First-principles data

Calculations on CdAu2GeS4 (Pmn21) with r²SCAN yield an electron effective mass of 0.49 m_e.
With MGGAC, we obtain for carbon dioxide (Pnma) an electron effective mass of 0.73 m_e.
With WC, we obtain for Sn2Ca4S3O5 (Pm) ((001) in-plane biaxial strain of -0.5%) an electron effective mass of 0.32 m_e.
Calculations on CS14 (R-3m) with LDA yield an electron effective mass of 0.68 m_e.
Calculations on Al6N5As (R3) ((0001) biaxial strain, ε∥ = +1%, ε⊥ = 0) with r²SCAN yield an electron effective mass of 0.26 m_e.
With GGA-PBEsol, we obtain for Mg2Cd2S3Te (R3m) an electron effective mass of 0.16 m_e.
Calculations on Mo3S4Se2 (Cm) (-1.5% biaxial strain in the (001) plane) with OFR2 (remark: doubtful) yield an electron effective mass of 0.62 m_e.
With GGA-PBEsol, we obtain for ZnScInO4 (R3m) ((0001) in-plane biaxial strain of +1%) an electron effective mass of 0.26 m_e.
With LDA, we obtain for AlGaIn2P4 (R3m) ((0001) in-plane biaxial strain of -1.6%) an electron effective mass of 0.11 m_e.
Calculations on hafnium oxide (Pa-3) (cell parameters taken from PtO2) with HSE yield an electron effective mass of 0.56 m_e.
With MGGAC, we obtain for calcium plumbate (I4/mmm) an electron effective mass of 0.42 m_e.
Calculations on AuAgRb2H6 (I4/mmm) with GGA-PBEsol (remark: doubtful) yield an electron effective mass of 0.36 m_e.
Calculations on Nb2Ag2MgBaO8 (P-3) with r²SCAN yield an electron effective mass of 0.59 m_e.
With MS2, we obtain for Ga2Se2Te (I41md) (-1% biaxial strain in the (100) plane) (remark: doubtful) an electron effective mass of 0.39 m_e.
With vdW-DF2, we obtain for C2H10N2Se5 (P21212) an electron effective mass of 1.42 m_e.
Calculations on CH2Br2 (C2/c) with LDA yield an electron effective mass of 0.73 m_e.